Calculated properties

* PbIr2O6 (P-31m, trigonal): HSE06 calculated E_gap 0.00 eV
* C11H14ClNO3S (P-1, triclinic): r²SCAN+rVV10 d_NN(H–N) 1.02 Å, d_NN(C–H) 1.08 Å, d_NN(C–O) 1.21 Å, minimum C–C interatomic distance 1.39 Å, d_NN(O–S) 1.43 Å, d_NN(C–Cl) 1.73 Å
* TiTaSbO6 (P-31c, trigonal): HSE06 calculated E_gap 1.89 eV
* Sc7Rh2Te2 (Imm2, orthorhombic): r²SCAN d_NN(Sc–Rh) 2.64 Å, d_NN(Sc–Te) 2.94 Å
* RaAmO3 (R-3c, rhombohedral): r²SCAN in-plane electron effective mass m*_ab 3.1 m0, effective electron mass in the c direction 3.1 m0
* Y3Co2In (P4/mmm, tetragonal): r²SCAN ρλ along the worst axis 30.7 ×10⁻¹⁶ Ω m², charge-current spin polarization P_j 56 %
* K2Sc2PaS6 (C2/m, monoclinic): r²SCAN+rVV10 electron effective mass at 12° from the a axis 1.1 m0, electron effective mass m_e* along the b direction 1.6 m0, electron effective mass m_e* at 12° from the (001) normal 1.8 m0
* H3S2 (P1): r²SCAN+rVV10 conduction-band density-of-states effective mass 1.6 m0, conduction-band effective DOS at room temperature 4.9e+19 cm⁻³, energy separation between the two lowest conduction bands 0.96 eV, hole eff. mass 3.9 m0, hole DOS effective mass 7.5 m0, effective valence band density of states (300 K) 5.2e+20 cm⁻³